Calculated properties

amorphous InGaZnO4 of low density (4.75 g/cm³), Zn atom (bonded to 4 O; 2.80 Å from the defect) at an O vacancy (charge +2; the missing O was bonded to 2 In and 1 Ga; nearest metals Ga at 2.0 Å, In at 2.4 Å, Zn at 2.8 Å, Ga at 2.8 Å and In at 2.8 Å)
functional: r2SCAN
remark: such values missed their lab check; a learned potential made the glass; includes a lasting rearrangement of the glass
quadrupole coupling C_Q of ⁶⁷Zn: 33.0 MHz
field-gradient asymmetry η: 0.29